[r²SCAN ΔSCF on r²SCAN+rVV10 geometries] clean Rh(111) surface, S atom (in CH3S; bonded to C, and to 3 Rh of the surface) of reacted MeSH (split into CH3S (on Rh) and H (on Rh)), coverage 1.01 per nm² (remark: not checked against measurements; other products may be lower): core-level S 2p3/2 binding-energy shift (relative to S bonded to H and C in gaseous MeSH, after adding the adsorbate-free surface's work function) = -1.37 eV, initial-state part of the S 2p3/2 shift (relative to S bonded to H and C in gaseous MeSH, after adding the adsorbate-free surface's work function) = 2.75 eV, final-state (screening) part of the S 2p3/2 shift (relative to S bonded to H and C in gaseous MeSH, after adding the adsorbate-free surface's work function) = -4.12 eV
[r²SCAN ΔSCF on r²SCAN+rVV10 geometries] zinc-blende ZnS(110) with mixed molecular and dissociated H₂S, one per top Zn, one third as SH and H, S atom (in C2H6S; bonded to H and C, and to Zn of the surface; donating an H bond to S) of reacted EtSH (bonded to the surface, from which H2S came loose), coverage 0.82 per nm² (remark: not checked against measurements; the surface is metastable, as it has a lower form; other products may be lower): S 2p3/2 XPS chemical shift with respect to gaseous ethanethiol (S bonded to H and C) = -0.89 eV, initial-state part of the S 2p3/2 shift (relative to S bonded to H and C in gaseous EtSH) = 1.17 eV, final-state (screening) part of the S 2p3/2 shift (relative to S bonded to H and C in gaseous EtSH) = -2.06 eV
[PBEsol ΔSCF on r²SCAN+rVV10 geometries] bare, unpassivated (001) surface of the monoclinic polymorph of ZrO₂, S atom (in C2H5S; bonded to C, and to 2 Zr of the surface) of reacted EtSH (split into C2H5S (on Zr) and H (on O)), coverage 0.93 per nm² (remark: not checked against measurements; the surface is metastable, as it has a lower form; other products may be lower): S 2p3/2 XPS chemical shift with respect to gaseous ethanethiol (S bonded to H and C) = -1.96 eV
[HSE06 ΔSCF on r²SCAN+rVV10 geometries] bare hexagonal La2O3(0001), S atom (bonded to H and C, and to La of the surface) of intact adsorbed EtSH, coverage 0.83 per nm² (remark: not checked against measurements; at best metastable, as a reacted form is lower; a little less sure, as it converged slowly): S 2p3/2 XPS chemical shift with respect to gaseous ethanethiol (S bonded to H and C) = -0.60 eV
[r²SCAN ΔSCF on r²SCAN+rVV10 geometries] bare α-Al2O3(1-102), S atom (bonded to H and C, and to Al of the surface; donating an H bond to O) of intact adsorbed EtSH, coverage 0.82 per nm² (remark: not checked against measurements; at best metastable, as a reacted form is lower): S 2p3/2 XPS chemical shift with respect to gaseous ethanethiol (S bonded to H and C) = -0.36 eV, initial-state part of the S 2p3/2 shift (relative to S bonded to H and C in gaseous EtSH) = 1.06 eV, final-state (screening) part of the S 2p3/2 shift (relative to S bonded to H and C in gaseous EtSH) = -1.42 eV
[HSE06 ΔSCF on r²SCAN+rVV10 geometries] α-cristobalite SiO₂(101) slab terminated by 2.4 Me3SiO and 2.4 OH groups per nm² of surface, S atom (in a molecule with no bond to the surface; bonded to 3 O and C) of intact adsorbed MeSO3H, coverage 0.61 per nm² (remark: not checked against measurements; one of several forms of this termination): S 2p3/2 CLS (ref.: S bonded to 3 O and C in MeSO3H gas) = -1.16 eV
[HSE06 ΔSCF on r²SCAN+rVV10 geometries] amorphous HfO₂ with 6.7 OH groups/nm², S atom (bonded to O and 2 Cl) of intact adsorbed SOCl2, coverage 0.84 per nm² (remark: not checked against measurements; one small patch, and a learned potential made the glass; at best metastable, as a reacted form is lower; less sure, as electrons probably drifted into a level that the hole pulls down): S 2p3/2 core-level shift relative to S bonded to O and 2 Cl in gas-phase SOCl₂ = -1.76 eV
[PBEsol ΔSCF on r²SCAN+rVV10 geometries] bare Ge(100), with buckled dimers (p(2×2)), S atom (bonded to H and C, and to Ge of the surface) of intact adsorbed BuSH, coverage 0.78 per nm² (remark: not checked against measurements; less sure, as electrons probably drifted into a level that the hole pulls down): core-level S 2p3/2 binding-energy shift (relative to S bonded to H and C in gaseous BuSH) = -0.22 eV